First-principles data

rigid-ion Morse (force field) predicts that Al2MgO4 spinel ([111] axis strained uniaxially by -1.5%) has an energy difference ΔE with respect to the unstrained lattice of 2.007 meV atom⁻¹ and an applied uniaxial stress (σ > 0 for tension) of -4.539 GPa.

PET-OMat-S+D3(BJ) (machine-learned potential) predicts that fluorite-type SrCl2 [Fm-3m] (+1.2% biaxial strain in the (111) plane) has an energy difference ΔE with respect to the unstrained lattice of 1.201 meV atom⁻¹ and an average in-plane normal stress (+ tensile, − compressive) of 0.548 GPa.

PET-OMat-S (machine-learned potential) gives zinc-blende CdS ([001] axis strained uniaxially by +1%) an energy difference ΔE with respect to the unstrained lattice of 0.284 meV atom⁻¹ and an applied uniaxial stress (σ > 0 for tension) of 0.331 GPa.

PBEsol predicts that monoclinic Zn3CdSe3Te [Cm, no. 8] (uniaxially strained by +3% along [001], zero transverse strain) has an energy difference ΔE with respect to the unstrained lattice of 5.582 meV atom⁻¹ and an applied uniaxial stress (σ > 0 for tension) of 2.342 GPa.

PBEsol predicts that triclinic In2Si2S3O3 [P1, no. 1] ([001] axis strained uniaxially by +2%) has an energy difference ΔE with respect to the unstrained lattice of 1.787 meV atom⁻¹ and an applied uniaxial stress (σ > 0 for tension) of 1.680 GPa.

PET-OMat-S (machine-learned potential) gives orthorhombic LaGeN2F [Cmcm, no. 63] ([100] axis strained uniaxially by -1.6%) an energy difference ΔE with respect to the unstrained lattice of 1.550 meV atom⁻¹ and an applied uniaxial stress (σ > 0 for tension) of -1.920 GPa.

PET-OMat-S (machine-learned potential) gives rhombohedral MoNiO3 [R-3, no. 148] (+2% (0001) biaxial strain, out-of-plane dimension fixed) (remark: doubtful: it relaxed to a cell whose proportions differ from the given one's by over 8%) an energy difference ΔE with respect to the unstrained lattice of 10.48 meV atom⁻¹ and an average in-plane normal stress (+ tensile, − compressive) of 7.192 GPa.

PBEsol gives GaInAsSb [P3m1] (+1.5% biaxial strain in the (11-20) plane) an energy difference ΔE with respect to the unstrained lattice of 4.226 meV atom⁻¹ and an average in-plane normal stress (+ tensile, − compressive) of 1.563 GPa.

SevenNet-l3i5+D3(BJ) (machine-learned potential) gives rhombohedral Bi2MgTe4 [R-3m, no. 166] (shear strain of +1.2% between the [0001] and [1-100] directions) an energy difference ΔE with respect to the unstrained lattice of 0.366 meV atom⁻¹ and a shear component of the stress tensor of 0.315 GPa.

PET-OMat-S+D3(BJ) (machine-learned potential) predicts that GeSiO4 [I41md] (+1% uniaxial strain along [110]) has an energy difference ΔE with respect to the unstrained lattice of 0.522 meV atom⁻¹ and an applied uniaxial stress (σ > 0 for tension) of 2.003 GPa.

mBEEF gives orthorhombic CuSi2P3 [Imm2, no. 44] (-1% biaxial strain parallel to (100)) an energy difference ΔE with respect to the unstrained lattice of 2.409 meV atom⁻¹ and an average in-plane normal stress (+ tensile, − compressive) of -2.164 GPa.

vdW-DF3-opt1 predicts that tetragonal AlZnBO4 [I-4, no. 82] (-0.8% biaxial strain parallel to (001)) has an energy difference ΔE with respect to the unstrained lattice of 0.832 meV atom⁻¹ and an average in-plane normal stress (+ tensile, − compressive) of -1.426 GPa.

r2SCAN predicts that Cr2Co [Fd-3m] (-1.5% biaxial strain in the (111) plane) has an energy difference ΔE with respect to the unstrained lattice of 7.080 meV atom⁻¹ and an average in-plane normal stress (+ tensile, − compressive) of -6.726 GPa.

optB88-vdW gives monoclinic CaSrGe2Se4 [P2/m, no. 10] (-2.4% biaxial strain parallel to (001)) an energy difference ΔE with respect to the unstrained lattice of 7.992 meV atom⁻¹ and an average in-plane normal stress (+ tensile, − compressive) of -2.088 GPa.

PET-OMat-S+D3(BJ) (machine-learned potential) gives hexagonal delafossite CuScO2 ([0001] axis strained uniaxially by +2%) an energy difference ΔE with respect to the unstrained lattice of 4.892 meV atom⁻¹ and an applied uniaxial stress (σ > 0 for tension) of 6.213 GPa.

r2SCAN predicts that beta-Ga2Se3 [Cc, no. 9] (+1.6% (001) biaxial strain, out-of-plane dimension fixed) has an energy difference ΔE with respect to the unstrained lattice of 3.178 meV atom⁻¹ and an average in-plane normal stress (+ tensile, − compressive) of 1.209 GPa.